Computed values

When Rh₅Hf₂As (Pbam, orthorhombic) is calculated with DFT (r2SCAN), the N_5d(EF) of Hf in states/(eV·Hf atom) is 0.014, the N_4d(EF) of Rh in states/(eV·Rh atom) is 0.091, the N_4s(EF) of As in states/(eV·As atom) is 0.003 and the N_4p(EF) of As in states/(eV·As atom) is 0.020.
We ran DFT (r2SCAN) on Pd₄Mg₃Sr₂ (Cmce, orthorhombic) and found that its N_4d(EF) of Sr in states/(eV·Sr atom) is 0.43 and its N_4d(EF) of Pd in states/(eV·Pd atom) is 0.10.